[r²SCAN+rVV10] AlHMe2 adsorbed on TiN(111), with a full layer of NH in the places of the next N, coverage 1.08 per nm², intact (remark: an idealized termination; at best metastable, as a reacted form is lower in r2SCAN+rVV10): length of the shortest adsorbate-to-surface Al-N bond = 2.01 Å, largest-magnitude change in Al-C bond length on adsorption (signed) = 0.049 Å, largest-magnitude change in Al-H bond length on adsorption (signed) = 0.041 Å